Calculated properties

Compound; System; Method; Remark; Lowest-energy charge state when the Fermi level lies at the monolayer MoS2 valence-band edge [e]; Energetically most favourable defect charge with the Fermi level at the CB edge of a single MoS2 layer [e]
oxygen-vacancy–nitrogen complex near the interface of amorphous-Al2O3-capped monolayer MoS2; at a depth of 1.5 Å in amorphous Al2O3 from interface 1; r2SCAN+rVV10; "one site in one model; shallow levels aren't counted; includes a wider rearrangement of the stack; its depth differs with its charge"; 1; -1
S vacancy near the interface of amorphous SiO2 on monolayer MoS2; depth 1.5 Å in the MoS2 monolayer from interface 1, 3 Mo neighbours; HISS; "one site in one model; shallow levels aren't counted; a nearby site is lower; a lower state of another sort isn't counted; includes a wider rearrangement of the stack; a broken-symmetry spin state"; 0.00; -2